Simulation summary

crystal; space group; system; method; remark; ⁶⁹Ga isotropic hyperfine coupling [MHz]; Ga-69 dipolar hyperfine constant A_dip (A∥ = A_iso + 2A_dip) [MHz]
wurtzite GaN; P63mc; iridium replacing gallium (Ir_{Ga}), charge +1, spin 1/2, about Cs symmetry, nucleus: Ga with 4 N at 1.94 to 1.98 Å, 3.26 Å from the atom with the most spin, mean of 2 alike; HSE06; the isotropic part lacks core polarization; 35.4; 2.67
beta-Ga2O3; C2/m; F on O's site next to Li on Ga's site, charge +1, spin 1, on the Ga site with 4 O at a mean 1.84 Å and the O site with 3 Ga at a mean 1.91 Å, about Cs symmetry, nucleus: Ga with 6 O at 1.93 to 2.07 Å, 2.01 Å from the atom with the most spin, mean of 2 alike; r2SCAN on HSE06 geometries; "the isotropic part lacks core polarization; in a test radical the isotropic part was over 25% off the all-electron value"; -30.0; -0.31
zinc-blende GaAs; F-43m; N on As's site next to Se on As's site, charge 0, spin 1/2, about Cs symmetry, nucleus: Ga with 4 As at 2.45 to 2.47 Å, 4.31 Å from the atom with the most spin, mean of 2 alike; PBEsol on HSE06 geometries; "this charge is never the stable one; the cell is far too small for this state; rough, as it's sensitive to the k-mesh; the isotropic part lacks core polarization"; 170; 2.51